DFT results

dysprosium oxysulfide in P-3m1, no. 164, O–S antisite pair, charge: 0 by r2SCAN => energy required to interchange two atoms on nearby lattice sites 3.61 eV
LaIrIn in P-62m, no. 189, In–La antisite pair, charge: 0 by r2SCAN => energy required to interchange two atoms on nearby lattice sites 1.43 eV
CaZrGeO5 in P-1, Ge and Zr on each other's sites, charge: 0 by r2SCAN => energy required to interchange two atoms on nearby lattice sites 1.60 eV
Sn5Se7 in C2/m, no. 12, Se–Sn antisite pair, charge: 0 by r²SCAN+rVV10 => energy required to interchange two atoms on nearby lattice sites 1.93 eV
Ba2NbWO6 in Fm-3m, no. 225, Nb–W antisite pair, charge: 0 by r²SCAN+U => energy required to interchange two atoms on nearby lattice sites 0.89 eV
TbHg in Pm-3m, Hg and Tb on each other's sites, charge: 0 by r2SCAN => energy required to interchange two atoms on nearby lattice sites 1.94 eV
Zr2N2S in P-3m1, N and S on each other's sites, charge: 0 by r2SCAN => energy required to interchange two atoms on nearby lattice sites 4.95 eV
TiSe5 in Cmcm, Se and Ti on each other's sites, charge: 0 by r²SCAN+rVV10 => energy required to interchange two atoms on nearby lattice sites 2.49 eV